Q: What does r2SCAN ΔSCF give for an In atom (with a share of the trapped electrons; neighbours O at 2.12, 2.18, 2.20 and 2.26 Å; nearest metal In at 2.92 Å; 3.71 Å from the defect) at interstitial H (charge -1; as a hydroxyl; nearest metals In at 2.5 Å, In at 2.5 Å, In at 2.5 Å, Ga at 2.9 Å and Ga at 3.1 Å) in non-crystalline In-Ga oxide of metal composition In:Ga = 1:2 (remark: not checked against measurements; a learned potential made the glass; metals trap two of the electrons, and in HSE06 such forms are almost never as stable as charge +1; includes a lasting rearrangement of the glass; without the cell's charged background, about 0.2 eV higher per unit of positive charge)?
A: The core-level In 3d binding-energy shift (relative to its element's mean in the defect-free film) is -0.29 eV.

Task: estimate the DD-r2SCAN result for a vacancy of Ga in zinc-blende GaSb (F-43m) (in its lowest form at each charge) (remark: the spin is unsure; not checked against measurements).
Answer: relaxation volume (charge -1, Fermi level at the valence band top) -21.6 Å³, relaxation volume (charge -1, Fermi level at the conduction band bottom) -44.8 Å³, slope of the formation energy with tensile biaxial strain in the (001) plane (charge -1, Fermi level at the valence band top) 85 meV/%, slope of the formation energy with tensile strain under uniaxial stress along [110] (charge -1, Fermi level at the valence band top, minimum over orientations) 18 meV/% and slope of the formation energy with tensile strain under uniaxial stress along [110] (charge -1, Fermi level at the valence band top, maximum over orientations) 65 meV/%

Task: estimate the r2SCAN-D4/SMD//B3LYP-D4 result for the aqueous oxidation of the Si-Si bond of Si(OH)3-SiH2CH3 (a cluster model of carbon-doped silicon) by H2O2 (3 additional explicit water molecules, 1 M etchant, stepwise oxidation, alternative to the lowest pathway found) (remark: this method missed its lab check).
Answer: Gibbs energy barrier at 25 °C (largest rise from the reactants or any minimum reached first) 66.6 kJ/mol

Task: estimate the HSE06 hybrid DFT result for the complex formed by the O vacancy and a substitutional B impurity at the Si site in HfSiO₄ (I4₁/amd, no. 141) (charge state 0, total spin 1/2, point group approx. Cs).
Answer: net spin on all the B atoms 0.07 electrons, net spin on all the Hf atoms 0.60 electrons, net spin on all the O atoms 0.31 electrons and net spin on all the Si atoms 0.01 electrons

Task: estimate the r2SCAN+rVV10 result for the removal of one surface atom as SiF2(g) on F-exchanged Si(100)-(2×1):Br (one Br per dimer atom) with 6.8 Br per nm² converted to F (1.18 nm² surface cell) (remark: not checked against measurements; an upper bound).
Answer: removal energy (at the easiest site found, with any ligands taken from the surface) 4.92 eV

Q: What does rev-vdW-DF2 give for the band of the Mo-O stretch of O bonded to Mo and Si (mixed with the Si-O stretch of O bonded to Mo and Si; one mode per cell) at the reacting site after the step O-MoCl4* + SiH4 → O-MoHCl3* + SiH3Cl (earlier: MoCl5 binds at O-H and loses Cl as HCl) on hydroxylated α-cristobalite SiO₂(101) (single silanols, 4.9 OH/nm²) (cell area 1.6 nm²) (remark: such values missed their lab check in r2SCAN+rVV10; the product may have lower forms)?
A: The harmonic wavenumber is 986 cm-1.

Q: What does r2SCAN+rVV10//rev-vdW-DF2 give for Ni(iPr-dad)2 adsorbed on Ni(111) (iPr-dad: 1,4-diisopropyl-1,4-diazabutadiene) (remark: the same calculation in rev-vdW-DF2 missed its lab check on binding energies)?
A: The harmonic free energy of adsorption at 10 Pa (200 °C) is -1.96 eV, the harmonic free energy of adsorption at 10 Pa (300 °C) is -1.59 eV and the harmonic free energy of adsorption at 10 Pa (400 °C) is -1.22 eV.

Task: estimate the r2SCAN meta-GGA result for an O atom (bonded to 1 Ga and 2 Zn at 1.81 to 1.96 Å) in non-crystalline Ga-Zn oxide of metal composition Ga:Zn = 1:2 (sample 3, generated by quenching, no defect introduced) (remark: such values missed their lab check; a learned potential made the glass).
Answer: quadrupole coupling C_Q of ¹⁷O 4.33 MHz and field-gradient asymmetry η 0.76

Q: What does HSE06 hybrid DFT give for Zn on Al's site near the interface of amorphous Al2O3 on amorphous InGaZnO4 (5.0 Å into the amorphous Al2O3 from interface 1, at a site bonded to 5 O, Fermi level at the VBM of amorphous InGaZnO4, against hcp Zn and fcc Al) (remark: one site in one model; a hybrid's energy for a metal is a doubtful reference; not checked against measurements)?
A: The formation energy (charge +1) is 5.55 eV and the formation energy (charge 0) is 6.05 eV.

Q: What does r2SCAN with HSE06 band edges give for a substitutional Ba impurity at the Al site in luzonite Ga₃AlAs₄ (P4̄3m, no. 215) (atomically ordered alloy) (remark: this method missed its lab check)?
A: The transition level above valence band (+1/0) is 0.30 eV, the transition level below conduction band (+1/0) is 1.37 eV, the transition level above valence band (0/-1) is 0.76 eV and the transition level below conduction band (0/-1) is 0.91 eV.

Q: What does BEEF-vdW on rescaled rev-vdW-DF2 geometries give for atomic S on the Si/Ti-terminated C54-TiSi2(131) surface (axes a < b < c, 1.4 S atoms/nm², most stable site) (remark: the same calculation in rev-vdW-DF2 missed its lab check on pure metals)?
A: The adsorption energy (S taken from gaseous H2S minus H2, negative if exothermic) is -2.23 eV.

Q: What does harmonic transition-state theory on r2SCAN+rVV10//rev-vdW-DF2 give for the reaction CoCp(CO)2* → CoCp(CO)* + CO* on Co/Si-terminated CoSi(100) precovered with 2.6 N(CH3)2 per nm² (surface cell area 1.56 nm²) (remark: the same calculation in rev-vdW-DF2 missed its lab check on clean surfaces' barriers; no saddle, as the path falls straight to the products; the slab's lower magnetic state isn't used; may be too fast, as any rise to the separated fragments isn't counted)?
A: The log10 of the reaction probability per collision from the gas (300 °C, if the layer doesn't block it) is 0.0.

Task: estimate the optB88-vdW//rev-vdW-DF2 result for the reaction ZrCpCl3* + H* → ZrCpCl2* + HCl* on Si-terminated ZrSi2(021) (axes c < a < b) (remark: this method puts whole depositions too far uphill).
Answer: reaction energy (each species adsorbed separately) 1.06 eV

Task: estimate the optB88-vdW//rev-vdW-DF2 result for the reaction TiCpCl* → TiCl* + (Cp)* on Si/Ti-terminated Ti5Si3(0001) (remark: the same calculation in rev-vdW-DF2 missed its lab check; the program warned about an electronic state; the saddle has no imaginary mode on a rigid slab).
Answer: activation barrier from the adsorbed reactant 0.78 eV

Task: estimate the r2SCAN meta-GGA result for a Zn atom (bonded to 4 O; 3.95 Å from the defect) at interstitial H (charge +1; as a hydroxyl; nearest metals Zn at 2.3 Å, Zn at 2.4 Å, In at 2.6 Å, In at 2.8 Å and In at 2.9 Å) in non-crystalline In-Zn oxide of metal composition In:Zn = 1:3 (remark: such values missed their lab check; a learned potential made the glass).
Answer: quadrupole coupling C_Q of ⁶⁷Zn 15.7 MHz and field-gradient asymmetry η 0.57

Task: estimate the harmonic transition-state theory on RPBE//rev-vdW-DF2 result for the reaction SiH3CH3* → CH3* + SiH3* on Si-terminated tetragonal MoSi2(112) precovered with 16.9 Si per nm² (1.24 nm² cell) (remark: the surface itself rearranges; the layer rearranges into a lower form than its reference; the layer has a lower arrangement that the search missed; counts from the reactant's rearranged layer; the top may be too high, as its layer is in a higher form than the reactant's; the reactant is unbound in this method, so this means little).
Answer: log10 of the forward rate constant in s⁻¹ (200 °C) -4.6, log10 of the forward rate constant in s⁻¹ (300 °C) -1.8 and log10 of the forward rate constant in s⁻¹ (400 °C) 0.2